First-principles data

| formula | symmetry | theory | shear modulus of elasticity [GPa] | Young's modulus [GPa] |
|---|---|---|---|---|
| sodium lithium selenide Na$_4$Li$_3$Se | P4/nmm, no. 129 | r2SCAN meta-GGA | 7 | 17 |
| AsSc$_3$Se$_3$ | Pm$\bar{3}$m, no. 221 | r2SCAN meta-GGA | 53 | 130 |
| lutetium palladium selenide LuPd$_3$Se$_4$ | Pm$\bar{3}$n, no. 223 | r2SCAN meta-GGA | 18 | 50 |
| gold indium telluride AuIn$_4$Te$_2$ | P$\bar{3}$m1, no. 164 | r²SCAN+rVV10 | 8 | 22 |